Simulation summary

| Crystal | Space group | System | Functional | Remark | Result |
|---|---|---|---|---|---|
| Sc₈SiAs₃Te₄ | R-3m | neutral As on the Sc site (next to 3 As and 3 Te), 32 atoms/cell | r2SCAN | - | density of states within about 0.4 eV of the Fermi level 0.373 states/eV per atom |
| Co₃NiCu₂ | Pm | - | HSE06 | - | magnetic moment 1.19 μB/atom |
| AuCu5Sn6 | P-31m | (11-20) surface, 7.2 Å film | r2SCAN | - | surface energy 0.85 J/m2 |
| CsAlSe2 | Ama2 | - | PET-MAD-S 1.6+D3(BJ) (machine-learned potential) | - | lowest optical phonon at the zone centre (negative if imaginary) 28.77 cm⁻¹ |
| Ti5In4Al | P4/mmm | - | PBEsol | - | bulk modulus 112 GPa |
| (11-20) BaRhCu₂ surface | R-3m | 4.3 Å thick film | PET-OMAD-S (machine-learned potential) | - | surface energy 1.12 J/m2 |
| Sc₆PtSe₅ | C2/m | - | HSE06 | - | density of states within about 0.4 eV of the Fermi level 0.305 states/eV per atom |
| HfCrN | P4/nmm | - | PBEsol | - | density of states within about 0.4 eV of the Fermi level 0.517 states/eV per atom |
| (110) MnP-type platinum monogermanide surface | - | 4.7 Å thick film | r2SCAN+SOC | doubtful: it includes the strain energy of another functional's geometry | surface energy 1.20 J/m2 |
| Mg₂CdZn₃S₆ | P31m | - | PBEsol | - | mean electronic relative permittivity 5.369; long-wavelength refractive index (mean over directions) 2.317; birefringence (extraordinary less ordinary index) 0.005 |
| Y₄BiTe₃ | Cmmm | neutral Te on the Bi site, 32 atoms/cell | LDA | - | density of states within about 0.4 eV of the Fermi level 0.554 states/eV per atom |
| Co₄GaSe₈ | I-4m2 | Te atom occupying a Se lattice site (4-fold site), substitution level 1/16 | r2SCAN | - | lattice constant a 7.148 Å; lattice constant c 10.13 Å; mean distance from the doped site to its 4 nearest neighbours 2.551 Å; change in volume per atom 1.996 % |